CoH₆Lu [R3̄m, no. 166], ε_biax = +1.5% in the (0001) plane; HSE06 hybrid DFT; computed energy gap 2.3 eV